First-principles data

Compound & Space group & System & Functional & Remark & Engineering shear strain at the peak stress [%] \\
\hline
Ta (tantalum metal) & Im-3m, #229 & in shear on (123) along [-1-11], other stresses relaxed & GGA-PBEsol & not checked against measurements; in r2SCAN an instability sets in before the peak & 21 \\
Nb (niobium metal) & Im-3m, #229 & in shear on (110) along [1-10], other stresses relaxed & RPBE & not checked against measurements; in r2SCAN an instability sets in before the peak & 21 \\
ZrSi2 & Cmcm & C49 structure, axes c < a < b, in shear on (100) along [001], other stresses relaxed & GGA-PBEsol & not checked against measurements; in r2SCAN an instability sets in before the peak & 24.5 \\
Co & P63/mmc & in shear on (10-10) along [-12-10], other stresses relaxed & RPBE & not checked against measurements; the functionals may not fail in the same way & 10.5 \\
Ni (nickel) & Fm-3m, #225 & in shear on (110) along [001], other stresses relaxed & RPBE & not checked against measurements; in PBEsol an instability sets in before the peak & 29.4 \\
GaP & F-43m & in shear on (111) along [11-2], other stresses relaxed & r²SCAN & not checked against measurements; another distortion may set in much earlier & 42 \\
BeO (beryllia) & P6_3mc, #186 & wurtzite structure, in shear on (0001) along [2-1-10], other stresses relaxed & r²SCAN & not checked against measurements & 31.5 \\
Ni2Al3 & P-3m1, #164 & D513 structure, in shear on (0001) along [-12-10], other stresses relaxed & RPBE & not checked against measurements; the indices depend on the axes' setting, which may be turned 180° about c from the usual one & 18.4 \\
VAl3 (vanadium trialuminide) & I4/mmm, #139 & D022 structure, in shear on (010) along [100], other stresses relaxed & RPBE & not checked against measurements & 24.5 \\
RuSi (ruthenium monosilicide) & Pm-3m, #221 & in shear on (123) along [11-1], other stresses relaxed & GGA-PBEsol & not checked against measurements; in r2SCAN an instability sets in before the peak & 24.5 \\
Be (beryllium) & P6_3/mmc, #194 & in shear on (0001) along [2-1-10], other stresses relaxed & RPBE & not checked against measurements & 17.5 \\
VN (vanadium mononitride) & Fm-3m, #225 & in shear on (110) along [1-10], other stresses relaxed & GGA-PBEsol & not checked against measurements; in r2SCAN the structure is unstable, or nearly so, even before it's strained; earlier instabilities weren't tested & 21 \\
TaC (tantalum monocarbide) & Fm-3m, #225 & in shear on (110) along [1-10], other stresses relaxed & r²SCAN & not checked against measurements; in r2SCAN an instability sets in before the peak & 19.8 \\
AlN (aluminum nitride) & F-43m, #216 & in shear on (111) along [1-10], other stresses relaxed & GGA-PBEsol & not checked against measurements & 28 \\